First-principles data

crystal & space group & system & functional & remark & result \\
\hline
Cu2SiTe4 & No. 121 & - & WC & - & energy of formation -0.02 eV/atom \\
Ti5MoZn4(1 1 0) & No. 123 & film thickness 4.5 Å & DFT-PBEsol & - & density of states within about 0.2 eV of the Fermi level 1.364 states/eV per atom \\
Nb5W4Al & No. 123 & - & PET-MAD-S 1.6 (machine-learned potential) & - & bulk modulus 165 GPa \\
CoNi2Te2 & Ibam & (110) surface, 10.3 Å film & HISS & - & computed band gap 0.00 eV \\
Nb2Co & I4/mcm & (101) surface, 3.8 Å film & DFT-HSE06 & - & work function 4.01 eV \\
GdFe2B2(1 0 1) & No. 139 & film thickness 6.7 Å & DFT-PBEsol & - & surface energy 2.46 J/m2 \\
Ti2Ta2NbRu5 & No. 123 & - & MACE-MPA-0 (machine-learned potential) & - & lowest optical phonon at the zone centre (negative if imaginary) 33.00 cm⁻¹ \\
ZrPt5Sb & No. 123 & - & DFT-PBEsol & - & density of states within about 0.4 eV of the Fermi level 0.445 states/eV per atom \\
K4CdBr6 & No. 167 & Cu_i (q = 0) center, 44-atom supercell, elemental reference states & DFT-HSE06 & doubtful: it includes the strain energy of another functional's geometry & defect formation energy 2.56 eV \\
Mg2Ag2In & No. 127 & - & DFT-HSE06 & - & computed band gap 0.00 eV \\
Zn2SiF8 & No. 12 & - & DFT-HSE06 & - & lattice constant a 8.798 Å; lattice constant b 6.511 Å; lattice constant c 4.250 Å; density 4.240 g/cm³; mean distance to the nearest neighbour 1.797 Å; β of the conventional cell 89.80 ° \\
MgPd5 & R32 & Au substituting for Pd (next to 2 Mg and 10 Pd), 1 in 20 & r2SCAN-L & doubtful: it includes the strain energy of another functional's geometry & substitution energy -0.20 eV \\
In5N2As2Sb(0 1 0) & No. 8 & film thickness 4.0 Å & DFT-HSE06 & - & ionization energy 5.64 eV \\
Mg4La2PtCu & Amm2 & - & DFT-PBEsol & - & lattice constant a 8.186 Å; lattice constant b 4.333 Å; lattice constant c 10.25 Å; density 5.791 g/cm³; mean distance to the nearest neighbour 2.819 Å; mean distance from La to its 13 nearest neighbours 3.339 Å \\
CaMg2Pt & No. 62 & V_Ca (q = 0) center, periodic cell with 32 atoms & mBEEF & - & density of states within about 0.4 eV of the Fermi level 0.466 states/eV per atom \\
TaMnCo2(1 1 0) & No. 225 & film thickness 4.2 Å & DFT-PBEsol & - & surface energy 2.53 J/m2 \\